Relaxed structures from a DFT study of Cu on Ga's site at the Ga core of the Lomer edge dislocation in GaP (F-43m)

They can include metastable forms and reference structures, such as a clean host or a free molecule. Learned potentials proposed many of the starting structures, and made any amorphous part.

The defect in the dipole's cell (CuGa279P280, charge -1, net moment 1 μB), relaxed in r2SCAN:
560
Lattice="19.1433 -19.3605 -1.9294 19.1434 19.3605 1.9258 0 0 15.4207" pbc="T T T"
Ga 19.17 -17.306 -0.002
P 17.366 -15.87 -0.001
P 21.184 -15.925 -0.001
Ga 19.657 -11.779 -0.004
Ga 23.491 -11.812 -0.003
Ga 15.907 -11.671 -0.002
Ga 12.143 -11.503 -0.001
P 25.491 -10.461 -0.002
P 21.591 -10.391 -0.002
P 10.205 -10.25 -0.002
P 14.076 -10.26 -0.001
P 17.82 -10.34 -0.002
Ga 8.279 -6.4 -0.004
Ga 12.11 -6.408 -0.002
Ga 15.863 -6.306 -0.002
Ga 19.585 -6.221 -0.001
Ga 23.446 -6.211 -0.002
Ga 27.378 -6.128 -0.002
Ga 31.326 -6.125 -0.002
P 10.198 -5.155 -0.002
P 6.447 -5.007 -0.012
P 13.947 -5.018 -0.002
P 17.651 -4.838 -0.001
P 21.464 -4.828 -0.001
P 25.351 -4.771 -0.002
P 33.348 -4.77 -0.002
P 29.35 -4.656 -0.002
Ga 8.977 -1.181 -0.004
Ga 11.4 -1.178 0.001
Ga 5.303 -0.837 -0.03
Ga 15.078 -0.784 -0.001
Ga 1.476 -0.719 -0.006
Ga 18.939 -0.712 -0.001
Ga 22.826 -0.669 -0.001
Ga 35.877 -0.67 -0.003
Ga 26.779 -0.575 -0.002
Ga 31.924 -0.575 -0.002
P 18.788 -18.65 1.927
Ga 21.396 -14.559 1.927
Ga 17.583 -14.51 1.927
P 23.405 -13.205 1.926
P 19.542 -13.142 1.927
P 15.836 -12.995 1.927
Ga 10.201 -8.957 1.926
Ga 14.063 -8.965 1.927
Ga 17.82 -8.999 1.927
Ga 21.594 -9.002 1.926
Ga 25.483 -9.03 1.926
P 8.268 -7.697 1.924
P 12.138 -7.701 1.926
P 15.944 -7.624 1.926
P 19.686 -7.591 1.926
P 23.527 -7.615 1.926
P 27.416 -7.565 1.926
Ga 10.198 -3.876 1.926
Ga 6.565 -3.715 1.925
Ga 13.827 -3.71 1.927
Ga 17.456 -3.48 1.927
Ga 21.279 -3.452 1.926
Ga 25.219 -3.373 1.926
Ga 33.484 -3.371 1.926
Ga 29.353 -3.224 1.926
P 8.441 -2.427 1.925
P 11.954 -2.422 1.926
P 4.908 -2.131 1.933
P 15.489 -2.125 1.926
P 19.279 -2.064 1.927
P 23.139 -2.033 1.926
P 35.559 -2.033 1.925
P 27.149 -1.928 1.926
P 31.551 -1.927 1.926
Ga 7.843 1.815 1.915
Ga 12.547 1.836 1.926
Ga 3.883 2.002 1.925
Ga 16.525 2.014 1.927
Ga 20.386 2.06 1.927
Ga 24.173 2.119 1.927
Ga 34.528 2.119 1.925
Ga 27.7 2.575 1.926
Ga 31.002 2.575 1.926
P 10.209 2.984 1.926
P 5.985 3.328 1.927
P 14.424 3.33 1.927
P 18.372 3.44 1.927
P 22.191 3.492 1.927
P 25.757 3.771 1.926
P 32.944 3.772 1.926
P 29.351 4.121 1.926
Ga 8.27 7.409 1.926
Ga 12.152 7.419 1.929
Ga 16.068 7.556 1.927
Ga 19.903 7.591 1.926
Ga 23.65 7.694 1.926
Ga 27.41 7.857 1.925
P 10.208 8.882 1.928
P 14.07 8.908 1.928
P 17.966 8.973 1.926
P 21.738 9.026 1.926
P 25.48 9.103 1.925
Ga 19.968 13.139 1.929
Ga 23.683 13.058 1.928
Ga 16.115 13.156 1.927
P 18.091 14.535 1.926
P 21.892 14.517 1.928
Ga 19.17 -17.306 3.857
P 17.366 -15.87 3.855
P 21.184 -15.924 3.855
Ga 19.656 -11.779 3.858
Ga 23.491 -11.812 3.856
Ga 15.906 -11.67 3.856
Ga 12.142 -11.502 3.855
P 25.491 -10.461 3.854
P 21.591 -10.391 3.855
P 14.076 -10.259 3.855
P 17.82 -10.339 3.856
P 10.204 -10.249 3.855
Ga 8.29 -6.41 3.855
Ga 12.113 -6.409 3.855
Ga 15.865 -6.308 3.855
Ga 19.586 -6.221 3.854
Ga 23.446 -6.211 3.854
Ga 27.378 -6.128 3.854
Ga 31.325 -6.126 3.853
P 10.202 -5.156 3.855
P 6.455 -5.023 3.855
P 13.95 -5.02 3.855
P 17.652 -4.839 3.854
P 21.464 -4.828 3.854
P 25.352 -4.772 3.854
P 33.348 -4.77 3.853
P 29.35 -4.656 3.853
Ga 8.983 -1.192 3.855
Ga 11.406 -1.184 3.855
Ga 5.315 -0.802 3.856
Ga 15.08 -0.786 3.854
Ga 1.47 -0.719 3.856
Ga 18.939 -0.713 3.854
Ga 22.826 -0.669 3.854
Ga 35.875 -0.67 3.853
Ga 26.779 -0.575 3.854
Ga 31.923 -0.575 3.853
P 7.416 0.513 3.855
P 12.982 0.518 3.855
P 3.516 0.664 3.857
P 16.89 0.667 3.854
P 20.766 0.713 3.854
P 24.653 0.785 3.854
P 34.046 0.785 3.853
P 28.23 1.294 3.854
P 30.471 1.294 3.854
Ga 10.21 4.444 3.855
Ga 6.15 4.706 3.855
Ga 14.263 4.714 3.854
Ga 18.161 4.808 3.854
Ga 21.974 4.854 3.854
Ga 25.659 5.094 3.854
Ga 33.041 5.095 3.853
Ga 29.35 5.368 3.853
P 8.248 5.966 3.855
P 12.168 5.972 3.855
P 16.152 6.159 3.854
P 20.015 6.221 3.854
P 23.721 6.367 3.854
P 27.417 6.573 3.853
P 31.282 6.575 3.853
Ga 10.208 10.325 3.855
Ga 14.078 10.339 3.855
Ga 17.961 10.361 3.855
Ga 21.734 10.366 3.854
Ga 25.488 10.396 3.854
P 16.03 11.75 3.855
P 23.61 11.736 3.853
P 12.141 11.798 3.855
P 19.865 11.766 3.855
Ga 18.278 15.909 3.854
Ga 22.092 15.871 3.855
P 20.274 17.295 3.853
P 18.79 -18.651 5.783
Ga 21.403 -14.572 5.792
Ga 17.586 -14.513 5.785
P 23.407 -13.207 5.783
P 19.549 -13.15 5.787
P 15.838 -12.997 5.784
Ga 10.201 -8.957 5.785
Ga 14.063 -8.964 5.783
Ga 17.819 -8.997 5.783
Ga 21.595 -9.001 5.783
Ga 25.483 -9.03 5.782
P 8.268 -7.697 5.787
P 12.137 -7.7 5.784
P 15.943 -7.623 5.783
P 19.686 -7.591 5.782
P 23.528 -7.615 5.782
P 27.416 -7.565 5.781
Ga 10.198 -3.875 5.784
Ga 6.565 -3.716 5.786
Ga 13.828 -3.71 5.783
Ga 17.456 -3.48 5.782
Ga 21.279 -3.452 5.782
Ga 25.219 -3.373 5.781
Ga 33.484 -3.371 5.781
Ga 29.353 -3.223 5.781
P 8.441 -2.427 5.786
P 11.955 -2.422 5.784
P 4.908 -2.131 5.779
P 15.489 -2.125 5.782
P 19.279 -2.064 5.782
P 23.14 -2.033 5.782
P 35.559 -2.033 5.781
P 27.149 -1.928 5.781
P 31.551 -1.927 5.781
Ga 7.843 1.815 5.795
Ga 12.547 1.836 5.783
Ga 3.883 2.002 5.788
Ga 16.525 2.014 5.782
Ga 20.386 2.06 5.782
Ga 24.173 2.12 5.782
Ga 34.528 2.119 5.781
Ga 27.7 2.575 5.781
Ga 31.001 2.575 5.781
P 10.208 2.984 5.784
P 5.985 3.328 5.784
P 14.424 3.33 5.782
P 18.372 3.44 5.782
P 22.191 3.492 5.782
P 25.757 3.771 5.781
P 32.944 3.772 5.781
P 29.35 4.121 5.781
Ga 8.27 7.409 5.784
Ga 12.151 7.418 5.781
Ga 16.066 7.554 5.782
Ga 19.903 7.589 5.782
Ga 23.65 7.692 5.782
Ga 27.412 7.856 5.781
P 10.208 8.882 5.782
P 14.069 8.907 5.781
P 17.964 8.97 5.782
P 21.738 9.024 5.782
P 25.481 9.101 5.782
Ga 19.965 13.136 5.782
Ga 23.684 13.051 5.782
Ga 16.113 13.154 5.783
P 18.09 14.534 5.782
P 21.894 14.515 5.782
Ga 19.18 -17.311 7.715
P 17.373 -15.875 7.711
P 21.203 -15.95 7.718
Ga 19.657 -11.778 7.711
Ga 23.492 -11.814 7.711
Ga 15.907 -11.67 7.711
Ga 12.143 -11.503 7.711
P 25.492 -10.461 7.709
P 21.593 -10.391 7.71
P 10.205 -10.25 7.712
P 14.076 -10.259 7.711
P 17.821 -10.339 7.711
Ga 8.279 -6.4 7.715
Ga 12.11 -6.408 7.712
Ga 15.863 -6.306 7.711
Ga 19.586 -6.221 7.71
Ga 23.446 -6.21 7.709
Ga 27.378 -6.128 7.709
Ga 31.326 -6.126 7.709
P 10.198 -5.155 7.712
P 6.447 -5.008 7.723
P 13.947 -5.018 7.713
P 17.651 -4.838 7.71
P 21.464 -4.828 7.709
P 25.352 -4.771 7.709
P 33.349 -4.77 7.709
P 29.351 -4.656 7.709
Ga 8.979 -1.181 7.714
Ga 11.401 -1.178 7.709
Ga 5.304 -0.837 7.743
Ga 15.078 -0.784 7.709
Ga 1.477 -0.718 7.719
Ga 18.939 -0.712 7.709
Ga 22.826 -0.669 7.709
Ga 35.878 -0.67 7.71
Ga 26.779 -0.575 7.709
Ga 31.924 -0.574 7.709
P 7.408 0.517 7.726
P 12.983 0.52 7.712
P 3.523 0.659 7.71
P 16.89 0.667 7.71
P 20.766 0.713 7.709
P 24.654 0.785 7.709
P 34.048 0.785 7.708
P 28.231 1.293 7.709
P 30.472 1.294 7.709
Ga 10.221 4.453 7.71
Ga 6.152 4.703 7.718
Ga 14.265 4.715 7.71
Ga 18.162 4.808 7.71
Ga 21.975 4.854 7.71
Ga 25.659 5.094 7.709
Ga 33.043 5.094 7.709
Ga 29.351 5.368 7.709
P 8.251 5.965 7.71
P 12.175 5.978 7.707
P 16.154 6.159 7.71
P 20.016 6.221 7.71
P 23.722 6.366 7.71
P 27.418 6.573 7.71
P 31.283 6.574 7.709
Ga 10.209 10.325 7.71
Ga 14.078 10.338 7.71
Ga 17.961 10.361 7.709
Ga 21.735 10.366 7.709
Ga 25.488 10.396 7.709
P 16.03 11.749 7.71
P 23.61 11.736 7.71
P 12.141 11.798 7.71
P 19.865 11.767 7.709
Ga 18.279 15.909 7.711
Ga 22.092 15.871 7.709
P 20.274 17.295 7.712
P 18.817 -18.664 9.637
Ga 21.402 -14.572 9.637
Ga 17.586 -14.512 9.637
P 23.409 -13.21 9.637
P 19.549 -13.149 9.637
P 15.839 -12.997 9.638
Ga 10.2 -8.955 9.639
Ga 14.063 -8.964 9.638
Ga 17.82 -8.997 9.638
Ga 21.595 -9.001 9.637
Ga 25.484 -9.03 9.636
P 8.267 -7.695 9.641
P 12.137 -7.7 9.639
P 15.943 -7.623 9.638
P 19.686 -7.591 9.637
P 23.528 -7.615 9.637
P 27.417 -7.565 9.636
Ga 10.184 -3.872 9.639
Ga 6.524 -3.666 9.649
Ga 13.821 -3.705 9.64
Ga 17.453 -3.479 9.637
Ga 21.278 -3.452 9.637
Ga 25.219 -3.373 9.636
Ga 33.488 -3.37 9.637
Ga 29.354 -3.223 9.636
P 8.432 -2.421 9.64
P 11.944 -2.42 9.637
P 15.485 -2.123 9.638
P 19.277 -2.064 9.637
P 23.139 -2.033 9.637
P 35.564 -2.033 9.636
P 27.149 -1.928 9.636
P 31.554 -1.927 9.636
Ga 12.546 1.845 9.637
Ga 16.526 2.016 9.637
Ga 20.387 2.06 9.637
Ga 24.173 2.119 9.637
Ga 34.533 2.118 9.637
Ga 27.702 2.574 9.637
Ga 31.004 2.575 9.636
P 10.228 2.997 9.632
P 5.998 3.32 9.637
P 14.428 3.331 9.638
P 18.374 3.44 9.638
P 22.192 3.492 9.638
P 25.758 3.77 9.637
P 32.947 3.77 9.636
P 29.352 4.12 9.636
Ga 8.272 7.407 9.639
Ga 12.153 7.419 9.637
Ga 16.068 7.557 9.638
Ga 19.904 7.591 9.638
Ga 23.65 7.694 9.637
Ga 27.411 7.857 9.637
P 10.209 8.882 9.638
P 14.07 8.908 9.638
P 17.967 8.973 9.639
P 21.738 9.026 9.638
P 25.48 9.103 9.638
Ga 19.968 13.139 9.636
Ga 23.683 13.058 9.636
Ga 16.115 13.155 9.638
P 18.091 14.535 9.639
P 21.892 14.518 9.636
P 4.89 -2.058 9.706
Ga 7.881 1.82 9.667
Ga 3.912 1.962 9.665
Ga 22.139 15.9 11.547
Ga 19.18 -17.311 11.56
P 17.373 -15.875 11.563
P 21.203 -15.949 11.556
Ga 19.657 -11.778 11.563
Ga 23.492 -11.814 11.562
Ga 15.907 -11.67 11.565
Ga 12.143 -11.503 11.565
P 25.492 -10.461 11.564
P 21.593 -10.391 11.564
P 10.204 -10.25 11.566
P 14.076 -10.26 11.565
P 17.821 -10.339 11.564
Ga 8.278 -6.396 11.566
Ga 12.109 -6.406 11.565
Ga 15.863 -6.305 11.565
Ga 19.586 -6.22 11.564
Ga 23.446 -6.21 11.564
Ga 27.379 -6.127 11.564
Ga 31.327 -6.125 11.564
P 10.198 -5.154 11.565
P 6.448 -5.002 11.566
P 13.947 -5.018 11.565
P 17.651 -4.838 11.565
P 21.464 -4.827 11.564
P 25.352 -4.771 11.564
P 33.35 -4.77 11.564
P 29.351 -4.656 11.564
Ga 8.932 -1.163 11.566
Ga 11.386 -1.181 11.565
Cu 5.42 -0.781 11.567
Ga 15.071 -0.783 11.565
Ga 1.531 -0.714 11.567
Ga 18.936 -0.712 11.565
Ga 22.825 -0.669 11.564
Ga 35.892 -0.67 11.563
Ga 26.779 -0.575 11.564
Ga 31.929 -0.574 11.564
P 12.97 0.521 11.565
P 3.618 0.58 11.567
P 7.38 0.551 11.566
P 16.886 0.667 11.565
P 20.765 0.712 11.565
P 24.653 0.784 11.565
P 34.057 0.782 11.563
P 28.232 1.292 11.564
P 30.474 1.293 11.564
Ga 10.225 4.451 11.565
Ga 6.154 4.696 11.566
Ga 14.267 4.716 11.565
Ga 18.163 4.809 11.565
Ga 21.975 4.854 11.565
Ga 25.659 5.094 11.564
Ga 33.043 5.093 11.564
Ga 29.351 5.368 11.564
P 8.253 5.963 11.566
P 12.177 5.978 11.566
P 16.155 6.16 11.565
P 20.017 6.222 11.565
P 23.722 6.367 11.565
P 27.418 6.572 11.564
P 31.284 6.573 11.564
Ga 10.21 10.325 11.566
Ga 14.08 10.339 11.566
Ga 17.966 10.366 11.567
Ga 21.736 10.371 11.565
Ga 25.485 10.4 11.565
P 23.609 11.743 11.566
P 12.142 11.798 11.566
P 16.031 11.751 11.566
P 19.869 11.775 11.568
Ga 18.289 15.914 11.566
P 20.285 17.291 11.568
P 4.888 -2.059 13.427
P 18.79 -18.651 13.492
Ga 21.403 -14.572 13.482
Ga 17.586 -14.513 13.49
P 19.549 -13.15 13.488
P 23.407 -13.208 13.491
P 15.839 -12.997 13.492
Ga 10.199 -8.955 13.492
Ga 14.063 -8.964 13.492
Ga 17.819 -8.997 13.492
Ga 21.595 -9.001 13.491
Ga 25.483 -9.03 13.491
P 8.267 -7.695 13.491
P 12.137 -7.7 13.492
P 15.943 -7.623 13.492
P 19.686 -7.591 13.492
P 23.528 -7.615 13.491
P 27.416 -7.565 13.491
Ga 10.183 -3.872 13.492
Ga 6.523 -3.666 13.482
Ga 13.821 -3.705 13.491
Ga 17.453 -3.479 13.492
Ga 21.278 -3.452 13.492
Ga 25.219 -3.373 13.491
Ga 33.487 -3.37 13.491
Ga 29.354 -3.223 13.491
P 8.431 -2.421 13.492
P 11.943 -2.42 13.493
P 15.485 -2.123 13.492
P 19.277 -2.064 13.492
P 23.139 -2.033 13.492
P 35.563 -2.033 13.49
P 27.149 -1.928 13.492
P 31.553 -1.927 13.491
Ga 7.881 1.82 13.464
Ga 12.547 1.845 13.493
Ga 3.912 1.963 13.469
Ga 16.526 2.015 13.492
Ga 20.387 2.06 13.492
Ga 24.173 2.119 13.492
Ga 34.533 2.118 13.49
Ga 27.702 2.574 13.491
Ga 31.004 2.575 13.491
P 10.23 2.997 13.498
P 5.998 3.32 13.494
P 14.428 3.331 13.492
P 18.374 3.44 13.492
P 22.192 3.492 13.492
P 25.758 3.77 13.492
P 32.947 3.77 13.491
P 29.352 4.12 13.491
Ga 8.272 7.407 13.492
Ga 12.153 7.419 13.493
Ga 16.069 7.557 13.493
Ga 19.904 7.591 13.492
Ga 23.649 7.694 13.492
Ga 27.41 7.857 13.492
P 10.209 8.882 13.493
P 14.071 8.908 13.494
P 17.967 8.973 13.493
P 21.738 9.027 13.492
P 25.48 9.103 13.492
Ga 23.679 13.069 13.492
Ga 16.118 13.157 13.493
Ga 19.983 13.155 13.493
P 18.095 14.537 13.493
P 21.903 14.544 13.492
P 7.407 0.517 15.405
P 12.982 0.52 15.419
P 3.522 0.659 15.424
P 16.89 0.667 15.42
P 20.766 0.713 15.42
P 24.654 0.785 15.42
P 34.047 0.785 15.418
P 28.231 1.293 15.419
P 30.472 1.294 15.419
Ga 10.221 4.453 15.421
Ga 6.152 4.703 15.414
Ga 14.265 4.715 15.42
Ga 18.162 4.808 15.42
Ga 21.975 4.854 15.42
Ga 25.659 5.094 15.419
Ga 33.043 5.093 15.418
Ga 29.351 5.368 15.419
P 8.251 5.966 15.421
P 12.175 5.978 15.423
P 16.154 6.16 15.42
P 20.016 6.221 15.42
P 23.722 6.366 15.419
P 27.418 6.573 15.419
P 31.284 6.573 15.418
Ga 10.209 10.325 15.421
Ga 14.079 10.339 15.421
Ga 17.965 10.366 15.419
Ga 21.736 10.371 15.42
Ga 25.485 10.401 15.418
P 23.609 11.743 15.418
P 12.142 11.798 15.421
P 16.031 11.751 15.421
P 19.869 11.775 15.418
Ga 18.289 15.914 15.42
Ga 22.137 15.9 15.438
P 20.284 17.29 15.417
